Simulation summary

paraguanajuatite (Bi₂Se₃), Co at an interstitial site (Coᵢ); DD-RSH-CAM (remark: this charge state isn't settled); nearest-neighbour distance dNN of Co (neighbour: Se), charge +2: 2.40 Å